First-principles data

Crystal & Symmetry & Case & Theory & Adsorption energy of whole N2 in RPBE [eV] \\
\hline
AlCo2Ho2 & Immm, #71 & (001) facet & RPBE & -0.45 \\